Calculated properties

Task: estimate the r²SCAN and r²SCAN+rVV10 result for Sb2Se3 in C2/m.
Answer: static dielectric constant ε_0 75.7
Experiment gives Sb2Se3 (Pnma) a static permittivity of 110 (at 10 GHz, approximate).